LAK on r2SCAN geometries predicts that 3C-SiC (space group F-43m) doped with 3.0×10²¹ cm⁻³ Sn occupying 6.25% of the C sites (periodic dopants in charge state q = 0, undoped lattice parameters from r2SCAN, w/o SOC) (remark: not checked against measurements; the conduction band edge is ill-defined) has a shift on doping of the lowest level into which the conduction band edge splits of -0.848 eV, a spectral weight of the lowest level into which the conduction band edge splits of 29 %, a shift on doping of the second-lowest level into which the conduction band edge splits of 0.179 eV and a spectral weight of the second-lowest level into which the conduction band edge splits of 64 %. transition-state theory on r2SCAN+rVV10 predicts that bis(ethylbenzene)molybdenum adsorbed on a full inhibitor layer of 3-hexyne (bound by hexyne → C6H9* + ½ H2; 2.8 per nm²) on clean TiN(100) (1.78 nm² periodic slab, gas held at 10 Pa) (remark: not checked against measurements; a structure isn't fully relaxed; its electronic state is in doubt; with estimated vibrations) has a log10 of the equilibrium fractional coverage by the intact molecule, ignoring reactions (250 °C) of -7.8. CCSD(T)//ωB97X-D3(BJ) predicts that the gas-phase dissociative ionization e⁻ + VI2 → VI⁺ + I + 2 e⁻ (remark: not checked against measurements; includes a large, rough spin-orbit shift) has a thermochemical threshold energy at 0 K of 10.57 eV. optB88-vdW//rev-vdW-DF2 predicts that N adatom on Rh(211) (remark: the same calculation in rev-vdW-DF2 missed its lab check) has a formation energy (against NH3(g) and H2(g)) of 0.20 eV. rev-vdW-DF2 predicts that the reaction HCO* → CH* + O* on Al-terminated Al3Ta(110) (remark: this method missed its lab check) has an activation barrier from the adsorbed reactant of 0.08 eV. r2SCAN+rVV10 predicts that wurtzite-type GaN with indium substituted on 8.33% of the cation sites ((0001) film, in-plane biaxial strain -1%, a single quasi-random Ga44In4N48 configuration) (remark: not checked against measurements) has an electromechanical coupling kt² of 1.4 %. transition-state theory on ωB97M-V//PBE0-D3(BJ) with Lindemann falloff gives the gas-phase reaction CH3CH2CH2N(CH3)CH3 → HN(CH3)2 + CH3CHCH2 (remark: this method missed its lab check on main-group rates) a log10 of the rate constant in s⁻¹ (300 °C, in 100 Pa of N2) of -12.2. r2SCAN+rVV10 gives the etch step (*O)2SiF(OH) + H2O(g) → (*O)SiF(OH)2 + *OH (H2O breaking the Si-O back bond) on α-quartz SiO2(0001) with 9.7 Q2 silanols (OH groups) per nm² (1.44 nm² slab cell) (remark: not checked against measurements) an adsorption energy before reaction (negative if bound) of -0.57 eV, a reaction energy (from the separated reactants to the product) of -0.12 eV and a reaction energy (from the separated reactants to the product, at the best site found) of -0.21 eV. LAK on r2SCAN geometries gives F-43m InAs containing 6.6×10²⁰ cm⁻³ of Zn_In defects (3.7% of In sites) (periodic doping, neutral charge state, lattice vectors held at pristine r2SCAN+rVV10 values, SOC off) (remark: not checked against measurements) a band velocity relative to the undoped band's (corrected for the array's band folding, at the Fermi surface) of 0.99, a spectral weight kept by the unfolded band (at the Fermi surface) of 98 %, a share of the band on Zn (at the Fermi surface) of 1.9 % and a share of the band on the replaced atom before doping (at the Fermi surface) of 1.0 %. r2SCAN with a full core hole gives an O atom (neighbours Ga at 1.87 Å (which has 4 O), Ga at 2.05 Å (5 O), In at 2.10 Å (5 O)) in amorphous In-Ga-O with In:Ga = 3:1 (quenched sample no. 2, free of defects, convolved with a 1 eV broadening function, energies calibrated on the observed peak of ZnO) (remark: such values missed their lab check; a learned potential made the glass) an onset of the O K-edge absorption (where the cross-section reaches 0.25 Mb) of 532.13 eV, a centroid of the O K-edge absorption (over 528 to 548 eV) of 538.39 eV, a peak energy of the O K-edge absorption (1st of 3 peaks) of 535.1 eV, a peak energy of the O K-edge absorption (2nd of 3 peaks) of 538.8 eV and a peak energy of the O K-edge absorption (3rd of 3 peaks) of 544.0 eV. HSE06 on r2SCAN geometries predicts that an O atom (neighbours Ga at 1.83 Å (which has 4 O), In at 1.98 Å (5 O), In at 2.13 Å (6 O); 1.99 Å from the defect) at an O vacancy (charge +1; the missing O was bonded to 1 In, 1 Ga and 2 Zn; nearest metals Zn at 1.9 Å, Zn at 1.9 Å, Ga at 2.0 Å, In at 2.4 Å and In at 3.3 Å) in In-Ga-Zn oxide (amorphous, 2:3:1 metal atomic ratio) (remark: a learned potential made the glass; the structure isn't a minimum in HSE06; this form is never the stable one in HSE06) has a net s spin on the atom (in its PAW sphere) of 0.004 electrons and a net p spin on the atom (in its PAW sphere) of 0.046 electrons. r2SCAN+rVV10 predicts that P_Se in cadmoselite (cadmium selenide) has a Bader charge of the P atom (defect charge -1) of -0.86 e. PBEsol ΔSCF on r2SCAN geometries gives an O atom (bonded to 3 Al at 1.76 to 1.80 Å; bonded to the added Al; 2.0 Å into the amorphous Al2O3 from the electrode's outer plane) at Al on Ta's site (0.3 Å outside the electrode's outer plane) in a stack of TaN(001)–amorphous Al2O3–TaN(001) junction with O added at an areal density of 4.8 nm⁻² (remark: atoms' shifts narrowly missed their lab check; one small model of the interface; the stack has a lower, rebuilt form; the oxide's binding energies are probably too high) a core-level O 1s binding energy (from the Fermi level, calibrated to one measured line) of 532.44 eV. B2GP-PLYP-D3(BJ)//ωB97X-D3(BJ) gives the gas-phase dissociative ionization e⁻ + SiH3(OEt) → SiH3⁺ + OEt + 2 e⁻ (remark: not checked against measurements; a structure keeps a stray imaginary mode) a thermochemical threshold energy at 0 K of 12.71 eV. RPBE//r2SCAN+rVV10 predicts that the reaction Hf(py)2* + 4 F* → Hf vacancy + HfF4(py)2(g) (py = pyridine) at a top Hf atom (originally bonded to 6 F) on HfF4(100) (1.52 nm² cell) (remark: not checked against measurements; a state may be metastable) has a desorption energy of the etch product of 0.08 eV. r2SCAN meta-GGA gives NiSi (nickel monosilicide) (Pnma) (structure type MnP, b < a < c, biaxial tension with εxx = εyy and σzz = 0, z ⊥ (010)) an in-plane normal stress (along [100], at the highest stress, positive in tension) of 3.18 GPa, an in-plane normal stress (perpendicular to [100] in the plane, at the highest stress, positive in tension) of 2.99 GPa, a shortest Ni-Ni distance (among the unstrained crystal's neighbours, at the highest stress) of 2.7 Å, a longest Ni-Ni distance (among the unstrained crystal's neighbours, at the highest stress) of 2.71 Å, a shortest Ni-Si distance (among the unstrained crystal's neighbours, at the highest stress) of 2.28 Å and a longest Ni-Si distance (among the unstrained crystal's neighbours, at the highest stress) of 2.39 Å.